With r2SCAN+rVV10 on rescaled r2SCAN geometries, we obtain for chlorine hopping between interstitial positions in hexagonal niobium mononitride (P-6m2, no. 187) (at rest Cl takes a site of N and pushes that atom out) (remark: not checked against measurements; the small cell strains the interstitial, raising its energy; the small cell strains the saddle, raising its energy; a lower path may have been missed; reaching this path from the most stable site may cost more) a [001] migration barrier ΔE_mig without zero-point vibrational energy (ZPVE) of 3.60 eV and an energy barrier for [001] diffusion with zero-point vibrational energy from r2SCAN of 3.59 eV.